formula  symmetry  case  method  calculated bandgap energy [eV]
Ge₅Si  C2/m  -  mBEEF  0.71
Ir₄Co₅ (110)  I4/mmm  11.0 Å film  PBEsol+DMFT  0.00
MnPd₈ (100)  I4/mmm  8.2 Å film  HSE06  0.00
ordered In₀.₄Al₀.₆P₀.₆As₀.₄ (100)  Imm2  8.1 Å film  HSE06  1.86